DFT results

compound	symmetry	method	remark	result
SrMgTl2Cl6	R-3	GAM	-	me* 0.70 m₀
NaIrS2	P-3m1	DFT (PBEsol)	-	reciprocal of the direction-averaged inverse hole effective mass 0.888 m₀; VRH shear modulus G 40.26 GPa; E_VRH 103.0 GPa; elastic constant C11 178.0 GPa; elastic constant C12 61.94 GPa
orthorhombic CaCo2Ge2	Fmmm, orthorhombic	HSE06 hybrid DFT	-	cell volume per atom 15.9 Å3/atom
orthorhombic Ba2SeS2	Cmc2_1, orthorhombic	WC	doubtful	reciprocal of the direction-averaged inverse hole effective mass 0.541 m₀